First-principles data

LAK on r2SCAN geometries predicts that an O atom (bonded to 2 Ga and 1 Zn; 2.74 Å from the defect) at interstitial H (charge -1; as H on metal; nearest metals Zn at 1.6 Å, Zn at 1.7 Å, Ga at 3.2 Å, Ga at 3.2 Å and Ga at 3.5 Å) in amorphous GaZnO_x (Ga/Zn = 1/1) (remark: such values missed their lab check; a learned potential made the glass; usually not the lowest form at this charge; includes a lasting rearrangement of the glass) has a ¹⁷O quadrupole coupling constant (C_Q) of 5.06 MHz.
HSE06 on r2SCAN geometries predicts that a Ga atom (bonded to 5 O and 1 H; to 5 O without the defect; 1.72 Å from the defect) at interstitial H (charge -1; as H on metal; nearest metals Zn at 1.7 Å, Ga at 1.7 Å, Zn at 2.7 Å, Zn at 3.0 Å and Zn at 3.1 Å) in amorphous Ga-Zn oxide (Ga:Zn = 1:2) (remark: such values missed their lab check; a learned potential made the glass; usually not the lowest form at this charge) has a ⁷¹Ga quadrupole coupling constant (C_Q) of 16.2 MHz.
transition-state theory on RPBE with PBEsol's prefactor gives a single Mn adatom at a square-microfacet (A-type) step on the Pd(111) surface (remark: the same calculation in r2SCAN+rVV10 missed its lab check on barriers; the slab's magnetism may be an artefact) a hopping rate per path for step descent at 25 °C of 5400 s⁻¹, a hopping rate per path for step descent at 100 °C of 290000 s⁻¹, a hopping rate per path for step descent at 250 °C of 2.7e+07 s⁻¹ and a hopping rate per path for step descent at 400 °C of 3.4e+08 s⁻¹.
rev-vdW-DF2 gives the surface dissociation step SiH₃I* + * → SiH₂I* + H* on Co/Si-terminated CoSi₂(110) (remark: this method missed its lab check; it probably has a faster way to split) an activation energy from the adsorbed reactant of 0.08 eV and a transition-state energy referenced to the vapor-phase reactant of -1.36 eV.
optB86b-vdW predicts that a bilayer of H-WSTe (S-W-Te from the bottom) in AbA CaC stacking (atomic planes listed from the bottom, A/B/C for anions and a/b/c for cations) (remark: not checked against measurements; rough, as the gap is nearly or fully closed; sensitive to the choice of valence shells) has a stacking energy relative to AbA BcB of 16.76 meV per unit cell and an interlayer distance between facing atomic planes of 3.312 Å.
HISS gives oxygen vacancy near the a-La₂O₃/a-SiO₂ interface (1.2 Å into the amorphous SiO2 from interface 1, total charge 0, reaction: Si-Si + HF → Si-F + H-Si) (remark: one path at one site in one model; may include a change elsewhere in the stack; not checked against measurements) a formation energy of the initial state from the neutral site and gas-phase HF of -0.40 eV and a saddle-point energy relative to the neutral site and HF at infinite separation of 1.31 eV.
B3LYP-D4/C-PCM gives the first transition state in the aqueous cleavage of the Hf-O bond of Hf(OH)3-OHf(OH)3 (a cluster model of HfO2) by NH2OH (by its O) (3 further explicit waters, etchant at 1 mol/L, a path on which the metal first binds the new group; at this point: Hf-O forms) an interatomic distance r(Hf-O) for the bond to the departing group of 2.146 Å, an unsigned wavenumber of the imaginary mode of 110 cm^-1, an interatomic distance r(Hf-O) for the developing bond of 3.206 Å and a ∠(incoming group···central atom–leaving group) of 75 deg.
LC-ωPBE-D3(BJ)/SMD//B3LYP-D4 predicts that the rupture of the Si–Si bond in SiH₂(OH)-SiH₃ (a cluster representing silicon) by hydrolysis in aqueous medium with H₃PO₄ as promoter (microsolvated by 3 extra waters, 1 mol/L etchant, associative route, not the most favorable path found) (remark: this method missed its lab check) has a ΔG‡ at 25 °C (maximum rise in G from the reactants or any prior minimum) of 136.2 kJ mol⁻¹.
r2SCAN molecular dynamics predicts that the recoil ejection of Al from the surface of surface obtained by adding 10.9 O atoms per nm² to bare Al(111) (outward kick perpendicular to the surface on the Al atom (9 Al-Al plus 3 Al-O surface bonds, 0.68 Å below the top atom), 0.83 nm² supercell at 0 K, one trajectory after 9.519 eV recoil) has an outward normal displacement of Al at t = 6.62 fs of 0.54 Å, an outward normal displacement of Al at t = 13.46 fs of 1.08 Å, an outward normal displacement of Al at t = 19.24 fs of 1.53 Å, an outward normal displacement of Al at t = 26.53 fs of 2.06 Å, an outward normal displacement of Al at t = 33.54 fs of 2.51 Å and an outward normal displacement of Al at t = 43.32 fs of 3.04 Å.
DFT-r2SCAN predicts that an O vacancy with added N near the interface of Al2O3 on Al0.25Ga0.75N(0001) (1.1 Å into the amorphous Al2O3 from interface 2, the N face, (000-1), of Al0.25Ga0.75N against Al2O3) (remark: one site in one model; the defect moves or rebonds away from this site; not checked against measurements) has a detachment energy of nitrogen as a free atom, with the charge state staying at +1 of 5.36 eV, a detachment energy of nitrogen as a free atom, with the charge state staying at 0 of 6.16 eV, a detachment energy of nitrogen as a free atom, with the charge state staying at -1 of 7.83 eV, a N binding energy relative to the gas-phase atom (positive when bound, E_F midway between the VBM and CBM of Al₀.₂₅Ga₀.₇₅N) of 6.16 eV and a BE w.r.t. free N atom (positive = bound, E_F at Al₀.₂₅Ga₀.₇₅N CB edge) of 7.41 eV.
HSE06-D3//r2SCAN+rVV10 predicts that SiMe3(NMe2) adsorbed on bare monoclinic ZrO2(001) (intact molecule, surface coverage 0.93 nm^-2) (remark: not checked against measurements; the surface is metastable, as it has a lower form; a bond of the surface opens) has an adsorbate binding energy E_b (more negative = stronger binding) of -2.03 eV.
HISS gives a Sn-on-Y substitution (SnY) in cubic yttrium sesquioxide in Ia-3, #206 (Y site with O coordination number 6 and average bond distance 2.28 Å, supercell moment 1 μB for charge 0, 0 μB for charge -1) (remark: one charge is never the lowest (negative U); the host also self-traps holes; such barriers missed their lab check, and real ones can be far lower) a hole capture barrier E_b (classical, CCD, initial charge state q = -1) of 1.54 eV and a hole capture barrier from Marcus theory (initial charge state -1) of 1.17 eV.